Computed values

crystal, system, method, remark, "binding energy of the Ni 2p3/2 photoemission line (zero at the Fermi level, calibrated using one measured line) [eV]", binding energy offset of the nickel 2p3/2 photoemission peak from the substrate's own peak [eV]
pristine NiAl(110), "surface Ni atom (bonded to 6 Al and 4 Ni, and to Mg of the adsorbate; 0.1 Å below the adsorbate-free surface's top heavy atom; one of 2 alike) beside adsorbed MgCp2 (with a ligand detached from its metal), at a coverage of 1.08/nm²", PBEsol ΔSCF on r2SCAN+rVV10 geometries, "its lab check passed, but had no case like this; partly dissociated, with a bond stretched by over 18%", 852.67, -0.20